{"formula": "tetragonal CaFeGe2Ru", "sg": "I-4m2, No. 119", "xc": "DFT (r2SCAN)", "density of electronic states g(E) within roughly 0.2 eV on either side of the Fermi level [states/eV per atom]": 0.373, "spin polarization P close to the Fermi level [%]": -3.95, "maximum local spin moment [Bohr magnetons]": 2.657}